Computed values

compound; system; theory; remark; C_Q (e²qQ/h) of ¹⁷O [MHz]
glassy InGaZnO4; O atom (bonded to 2 Ga and 2 Zn at 1.86 to 2.15 Å), pristine structure from quench run 1; LAK on r²SCAN geometries; "such values missed their lab check; a learned potential made the glass"; -3.06